DFT results

cubic cobalt zirconium hexafluoride | r2SCAN | formation energy from the elements: -3.34 eV atom⁻¹